Simulation summary

Compound; Space group; System; Method; Remark; Result
amorphous In-Ga-Zn oxide (In:Ga:Zn = 3:1:1); -; "O atom (neighbours Ga at 1.89 Å (which has 4 O), Zn at 1.97 Å (3 O), Zn at 2.09 Å (5 O), In at 2.16 Å (5 O); 2.58 Å from the defect) at an O vacancy (charge +2; the missing O was bonded to 2 In and 2 Zn; nearest metals In at 2.2 Å, In at 2.3 Å, Zn at 2.4 Å, Zn at 2.8 Å and Zn at 3.0 Å)"; LAK ΔSCF on r2SCAN geometries; "not checked against measurements; a learned potential made the glass; without the cell's charged background, about 0.2 eV higher per unit of positive charge"; O 1s core-level binding energy shift relative to the O average in the defect-free film 1.04 eV
In2O3 with an amorphous structure; -; "O atom (neighbours In at 2.05 Å (which has 5 O), In at 2.09 Å (5 O), In at 2.17 Å (5 O); 2.78 Å from the defect) at an O vacancy (charge +2; the missing O was bonded to 4 In; nearest metals In at 2.1 Å, In at 2.2 Å, In at 2.9 Å, In at 3.0 Å and In at 3.9 Å)"; HSE06 ΔSCF on r2SCAN geometries; "not checked against measurements; a learned potential made the glass; without the cell's charged background, about 0.2 eV higher per unit of positive charge"; O 1s core-level binding energy shift relative to the O average in the defect-free film 0.57 eV
amorphous InGaZnO4; -; "O atom (neighbours Zn at 1.95 Å (which has 4 O), Zn at 1.98 Å (3 O), In at 2.08 Å (5 O), Zn at 2.23 Å (5 O); 2.74 Å from the defect) at an O vacancy holding one H (charge -1; as H on metal; the missing O was bonded to 2 In, 1 Ga and 1 Zn; nearest metals In at 1.6 Å, In at 2.0 Å, Zn at 2.2 Å, Ga at 3.3 Å and Ga at 3.4 Å)"; r2SCAN ΔSCF; "not checked against measurements; a learned potential made the glass; metals trap two of the electrons, and in HSE06 such forms are almost never as stable as charge +1; without the cell's charged background, about 0.2 eV higher per unit of positive charge"; O 1s core-level binding energy shift relative to the O average in the defect-free film -0.33 eV
amorphous In-Ga oxide (In:Ga = 1:2); -; "O atom (neighbours Ga at 1.87 Å (which has 3 O), Ga at 1.95 Å (5 O), In at 2.12 Å (5 O); 2.69 Å from the defect) at interstitial H (charge -1; as H on metal; nearest metals Ga at 1.5 Å, In at 3.0 Å, In at 3.0 Å, Ga at 3.1 Å and Ga at 3.2 Å)"; LAK ΔSCF on r2SCAN geometries; "not checked against measurements; a learned potential made the glass; usually not the lowest form at this charge; without the cell's charged background, about 0.2 eV higher per unit of positive charge"; O 1s core-level binding energy shift relative to the O average in the defect-free film -0.03 eV
a-HfO2 on a-InGaZnO4; -; "O atom (bonded to 1 H at 0.97 Å and 2 In at 2.11 to 2.14 Å; bonded to the added H; 5.0 Å into the amorphous InGaZnO4 from the interface) at interstitial H (charge +1; 5.8 Å into the amorphous InGaZnO4 from the interface) in a stack"; PBEsol ΔSCF on HSE06 geometries; "atoms' shifts narrowly missed their lab check; one small model of the interface; includes a wider rearrangement of the stack"; "change in the same atom's O 1s binding energy on introducing the defect 1.68 eV; initial-state O 1s binding energy shift relative to the same atom in the defect-free structure 0.92 eV; final-state component of the O 1s CLS vs. the same atom in the defect-free cell 0.76 eV"
La-doped HfO2/SiO2 on Si(001); -; "O atom (bonded to 2 Si at 1.62 to 1.73 Å with an angle of 153°; 1.7 Å from the defect's centre; at the Si/SiO2 interface at the channel's upper face) at a Si dangling bond (backed by two Si and one O) (charge -1; 0.2 Å into the Si from the Si/SiO2 interface at the channel's upper face) in a stack"; HSE06 ΔSCF; "atoms' shifts narrowly missed their lab check; one small model of the interface"; change in the same atom's O 1s binding energy on introducing the defect -1.09 eV
amorphous SiO2 with 4.1 Si-CH3 per nm²; -; "O atom (in C3H6O2; bonded to H and C; donating an H bond to O) of reacted EtCOOH (turned into C4H9O2 (with CH3 from the slab, on Si)), coverage 0.69 per nm²"; r2SCAN ΔSCF on r2SCAN+rVV10 geometries; "not checked against measurements; one small patch, and a learned potential made the glass; other products may be lower"; "core-level O 1s binding-energy shift (relative to O bonded to H and C in gaseous EtCOOH) -2.11 eV; initial-state part of the O 1s shift (relative to O bonded to H and C in gaseous EtCOOH) -1.21 eV; final-state (screening) part of the O 1s shift (relative to O bonded to H and C in gaseous EtCOOH) -0.90 eV"
a-InGaZnO (In:Ga:Zn = 1:1:2); -; O atom (neighbours Zn at 1.94 Å (which has 4 O), Zn at 2.10 Å (5 O), In at 2.18 Å (5 O), In at 2.30 Å (6 O)), defect-free, quenched sample 3; HSE06 ΔSCF on r2SCAN geometries; "not checked against measurements; a learned potential made the glass"; O 1s core-level binding energy shift relative to the O average in the defect-free film -0.12 eV
H-terminated Si(100)-(2×1) (one H per dimer atom); -; "O atom (in CH3O; bonded to C, and to Si of the surface) of reacted HCHO (turned into CH3O (with H from the slab, on Si)), coverage 0.85 per nm²"; HSE06 ΔSCF on r2SCAN+rVV10 geometries; "not checked against measurements; other products may be lower"; ΔBE(O 1s) vs. O bonded to C in HCHO(g) -3.10 eV
HfSiO4; I41/amd; vacancy of Hf next to interstitial H, charge -3, atom: O with 1 H at 0.98 Å, 1 Si at 1.64 Å and 1 Hf at 2.25 Å, 1.0 Å from the defect; PBEsol ΔSCF on r2SCAN geometries; such values missed their lab check; O 1s XPS chemical shift relative to the defect-free host 0.83 eV
amorphous In-Zn oxide (In:Zn = 2:1); -; "O atom (neighbours Zn at 1.96 Å (which has 4 O), In at 2.16 Å (5 O), In at 2.31 Å (5 O), In at 2.38 Å (6 O); 2.37 Å from the defect) at an O vacancy (charge +2; the missing O was bonded to 4 In; nearest metals In at 2.0 Å, In at 2.1 Å, In at 2.3 Å, In at 2.6 Å and In at 3.4 Å)"; r2SCAN ΔSCF; "not checked against measurements; a learned potential made the glass; without the cell's charged background, about 0.2 eV higher per unit of positive charge"; O 1s core-level binding energy shift relative to the O average in the defect-free film 0.04 eV
argutite (germania); -; As_Ge–V_Ge center, charge -3, atom: O with 2 Ge at 1.75 to 1.76 Å, 2.0 Å from the defect; PBEsol ΔSCF on r2SCAN geometries; such values missed their lab check; O 1s XPS chemical shift relative to the defect-free host -2.53 eV